{"compound": "Hf₃ZrBi₂P₂", "space_group": "P3m1, trigonal", "system": "(112̄0) facet, 7.6 Å film", "method": "DFT (r2SCAN)", "DOS near EF (about ±0.2 eV) [states/eV per atom]": 0.559}
{"compound": "Hf₃Ir₃GaGe₂", "space_group": "P6̄2m, hexagonal", "method": "HSEsol", "DOS near EF (about ±0.2 eV) [states/eV per atom]": 0.280}
{"compound": "Zr₄CN₃", "space_group": "P3̄m1, trigonal", "method": "DFT (r2SCAN)", "DOS near EF (about ±0.2 eV) [states/eV per atom]": 0.262}
{"compound": "Pd4Cu3Sn2", "space_group": "C2/m", "system": "(100) surface, 8.0 Å film", "method": "hybrid DFT (HSE06)", "remark": "doubtful", "DOS near EF (about ±0.2 eV) [states/eV per atom]": 0.293}